Calculated properties

PBEsol gives Co3AuSn2 (P-3m1) (no spin) a lattice constant a of 4.288 Å, a lattice constant c of 5.357 Å, a density of 11.89 g/cm³ and a mean distance to the nearest neighbour of 2.575 Å.